Computed values

Q: What does GGA-PBEsol give for BaMgO2 [Pnma, orthorhombic]?
A: The hole mass (harmonic mean over directions) is 1.355 m_e, the shear modulus (Hill average) is 42.21 GPa, the Young's modulus (Hill average) is 110.2 GPa, the energy relative to the P4/nmm structure is 39.39 meV/atom and the Poisson's ratio (Hill average) is 0.306.

Task: estimate the GGA-PBEsol result for CaMg3C4N8 [R-3m, rhombohedral].
Answer: elastic constant C33 324.9 GPa, elastic constant C44 6.18 GPa, highest zone-centre vibration of the computed cell 2126 cm⁻¹, energy of mixing from MgCN2 and CaCN2 in the R-3m structure 19.98 meV/atom and Poisson's ratio (Hill average) 0.372

Task: estimate the GGA-PBEsol result for Ba3Y [P-6m2, hexagonal].
Answer: resistivity times mean free path, ρλ (along c) 44.93 10⁻¹⁶ Ω m²

Task: estimate the DFT-LDA result for PbSi6C [P-42m, tetragonal].
Answer: formation energy 0.38 eV/atom

Q: What does GGA-PBEsol give for Hf4AuN2S [P-6m2]?
A: The bulk modulus is 200 GPa.

Q: What does MACE-MPA-0 (machine-learned potential) give for ZrVCr4 [F-43m]?
A: The bulk modulus is 157 GPa.

Q: What does HSE give for chalcopyrite InGaP2?
A: The theoretical smallest direct gap is 1.997 eV.
As measured, Ga0.5In0.5P (alloy, F-43m) has a band gap of 1.9 eV (298 K, direct, random alloy (disordered Ga/In)).

Task: estimate the rVV10 result for Mo2STe3 [P-3m1, trigonal] (-3% biaxial strain in the (0001) plane).
Answer: energy relative to the unstrained cell 23.24 meV/atom and mean in-plane stress, positive in tension -5.343 GPa

Task: estimate the optB88-vdW result for Sc3Ru2Zn [P4/mmm, tetragonal].
Answer: volume 17.2 Å³/atom

Q: What does MACE-MPA-0 (machine-learned potential) give for GaTiO [P4/nmm, tetragonal]?
A: The elastic constant C11 is 49.57 GPa, the elastic constant C12 is 71.53 GPa, the elastic constant C13 is 78.03 GPa, the elastic constant C33 is 424.8 GPa and the elastic constant C44 is 4.92 GPa.

Q: What does r²SCAN+SOC give for YbPdAg4 [F-43m, cubic] (remark: doubtful)?
A: The density of states within about 0.2 eV of the Fermi level is 1.955 states/eV per atom.

Task: estimate the r²SCAN-L result for CuCdAlS3 [Cm, monoclinic] (+2% biaxial strain in the (001) plane, other dimensions held).
Answer: theoretical smallest direct gap 0.720 eV